{"formula": "Nb4XeF22", "sg": "P1", "xc": "r²SCAN+rVV10", "mean atomic volume [Å^3/atom]": 15.3}
{"formula": "hexagonal Ni3N", "xc": "r2SCAN meta-GGA", "mean atomic volume [Å^3/atom]": 9.6}
{"formula": "AgBiCu23As7S32", "sg": "Cmm2", "xc": "r²SCANh", "E_f [eV atom⁻¹]": -0.27}
{"formula": "Mg12Cd5SnSe6S12", "sg": "Cm", "xc": "HSEsol", "theoretical SOC-corrected band gap [eV]": 1.84, "density [g/cm^3]": 3.46, "signed distance to the hull of all other phases (positive above) [meV/atom]": 90}
{"formula": "Rh-Zn-Al compound RhZnAl2", "sg": "P63/mmc", "xc": "r2SCAN meta-GGA", "E_f [eV atom⁻¹]": -0.59}
{"formula": "La6(OH)As5F", "sg": "P2/m", "case": "spin-unpolarized", "xc": "r²SCAN+D4", "E_f [eV atom⁻¹]": -2.03}
{"formula": "Dy5Y3Pt2Al2", "sg": "F-43m", "xc": "r2SCAN meta-GGA", "remark": "4f moments left out", "total magnetic moment per atom [Bohr magnetons per atom]": 0.00}
{"formula": "cesium tantalum oxide (Cs6TaO4)", "sg": "C2221", "xc": "r²SCAN+rVV10", "density [g/cm^3]": 3.44, "signed distance to the hull of all other phases (positive above) [meV/atom]": 82, "cohesive energy E_c [eV atom⁻¹]": 3.94, "total DOS at the Fermi energy [per eV per atom]": 0.29}
{"formula": "aluminum titanium telluride (Al2TiTe4)", "sg": "R3m", "case": "(0001) surface", "xc": "r²SCAN+rVV10", "ionization potential [eV]": 3.24}
{"formula": "Sr2AlO3F", "sg": "P4/nmm", "xc": "HSE06 hybrid DFT", "theoretical smallest direct band-gap energy E_g,dir [eV]": 5.99}
{"formula": "BaBeO2", "sg": "Cmce", "xc": "r2SCAN meta-GGA", "compression modulus [GPa]": 107}
{"formula": "Cu2SbAsTe2", "sg": "Pmn21", "xc": "r2SCAN meta-GGA", "E_f [eV atom⁻¹]": -0.08}
{"formula": "Ti8Hg6N5", "sg": "P-3m1", "xc": "r2SCAN meta-GGA", "total magnetic moment per atom [Bohr magnetons per atom]": 0.00}
{"formula": "hafnium tin oxide (Hf3Sn2O8)", "sg": "P21/c", "xc": "HSE06 hybrid DFT", "theoretical bandgap energy [eV]": 1.79}
{"formula": "Yb2LuNbO6", "sg": "P21/c", "xc": "r2SCAN meta-GGA", "density [g/cm^3]": 9.26, "signed distance to the hull of all other phases (positive above) [meV/atom]": 51, "cohesive energy E_c [eV atom⁻¹]": 6.58}
{"formula": "cesium lithium oxide (CsLiO)", "sg": "P4/nmm", "case": "gap: G0W0", "xc": "G0W0 from r²SCAN", "minimum vertical gap from one-shot GW before the excitonic correction [eV]": 3.92}
{"formula": "Ca4Si3B21", "sg": "Cmmm", "xc": "r2SCAN meta-GGA", "density [g/cm^3]": 2.46, "signed distance to the hull of all other phases (positive above) [meV/atom]": 23, "cohesive energy E_c [eV atom⁻¹]": 5.86, "total DOS at the Fermi energy [per eV per atom]": 0.07}
{"formula": "barium strontium tin sulfide (BaSrSn2S4)", "sg": "Pc", "xc": "HSE06 hybrid DFT", "theoretical bandgap energy [eV]": 2.11}
{"formula": "strontium manganese copper nitride (Sr2MnCu2N)", "sg": "Cmmm", "xc": "r2SCAN meta-GGA", "E_f [eV atom⁻¹]": -0.28}
{"formula": "gallium boride (GaB2)", "sg": "P6/mmm", "xc": "r²SCAN+rVV10", "total magnetic moment per atom [Bohr magnetons per atom]": 0.00}
{"formula": "NbO(PO4)", "sg": "Pca21", "xc": "HSE06 hybrid DFT", "theoretical smallest direct band-gap energy E_g,dir [eV]": 4.13, "theoretical SOC-corrected band gap [eV]": 4.12}
{"formula": "titanium tungsten oxide (Ti6WO3)", "sg": "P63/mmc", "case": "(10-11) surface", "xc": "r2SCAN meta-GGA", "surface energy per unit area [J m-2]": 2.27}
{"formula": "BaAc2GeSe2", "sg": "Pmma", "xc": "r²SCAN+rVV10", "mean atomic volume [Å^3/atom]": 34.2}
{"formula": "potassium cerium oxide (K2CeO3)", "sg": "C2/m", "xc": "r2SCAN meta-GGA", "total magnetic moment per atom [Bohr magnetons per atom]": 0.00}
{"formula": "tungsten chromium arsenide (WCrAs4)", "sg": "C2/m", "xc": "r2SCAN meta-GGA", "density [g/cm^3]": 8.81, "signed distance to the hull of all other phases (positive above) [meV/atom]": 66, "cohesive energy E_c [eV atom⁻¹]": 3.93, "total DOS at the Fermi energy [per eV per atom]": 0.20}
{"formula": "Sr3GeI2(10-1) surface", "sg": "C2/m", "xc": "r2SCAN meta-GGA", "surface energy per unit area [J m-2]": 0.36}
{"formula": "cesium lanthanum telluride (CsLaTe2)", "sg": "C2/m", "xc": "r²SCAN+rVV10", "rigidity modulus [GPa]": 14, "Young's modulus E [GPa]": 36}
{"formula": "RbNbTeO6", "sg": "Ima2", "case": "neutral oxygen vacancy", "xc": "r2SCAN meta-GGA", "net magnetic moment of the vacancy supercell relative to the pristine supercell [μ_B]": 0.00}
{"formula": "mercury titanium bromide (Hg3Ti5Br10)", "sg": "P21/m", "xc": "HSE06 hybrid DFT", "theoretical smallest direct band-gap energy E_g,dir [eV]": 0.66, "theoretical SOC-corrected band gap [eV]": 0.60}
{"formula": "lanthanum lutetium molybdenum antimonide (La3Lu3MoSb2)", "sg": "P-62m", "case": "(10-10) surface", "xc": "DFT (PBEsol)", "surface energy per unit area [J m-2]": 0.97}
{"formula": "BaLaAlHfO6", "sg": "F-43m", "xc": "r2SCAN meta-GGA", "mean atomic volume [Å^3/atom]": 12.6}
{"formula": "bismuth sulfide (Bi2S3)", "sg": "R-3m", "xc": "HSE06 with spin-orbit coupling", "E_g,dir − E_g (HSE06+SOC) [eV]": 0.00, "HSE06 band gap reduction due to spin-orbit coupling [eV]": 0.67}